KCuCoS₂ (space group Cccm, no. 66) by r2SCAN -> formation energy from the elements -0.75 eV atom⁻¹
Na₆VO₅Br (space group F4̄3m, no. 216) by r2SCAN -> formation energy from the elements -2.04 eV atom⁻¹
Rb3Ac2Ta3O12 (space group R3) by r2SCAN -> formation energy from the elements -3.02 eV atom⁻¹
LiSr₂ReH₆ (space group Fm3̄m, no. 225) by PBE -> formation energy from the elements -0.42 eV atom⁻¹
Rb₃YCl₆ (space group P4₂/m, no. 84) by r2SCAN+rVV10 -> formation energy from the elements -2.53 eV atom⁻¹
EuCuAs (space group P63/mmc) by r2SCAN -> formation energy from the elements -0.98 eV atom⁻¹
RbHgF4 (space group I41/amd) by r2SCAN -> formation energy from the elements -1.89 eV atom⁻¹
MgOs₂P₂ (space group I4/mmm, no. 139) by r2SCAN -> formation energy from the elements -0.45 eV atom⁻¹
hübnerite (manganese tungstate) by r2SCAN -> formation energy from the elements -2.30 eV atom⁻¹; vs lab value: formation enthalpy = -312 kcal/mol (huebnerite, 298 K)
Cs2Ba2BiI3 (space group R-3m) by r2SCAN+rVV10 -> formation energy from the elements -1.67 eV atom⁻¹
CsMoF₃ (space group I4/mcm, no. 140) by r2SCAN+U -> formation energy from the elements -2.56 eV atom⁻¹
nickel metaborate (space group C2/c, no. 15) by PBE+U -> formation energy from the elements -2.26 eV atom⁻¹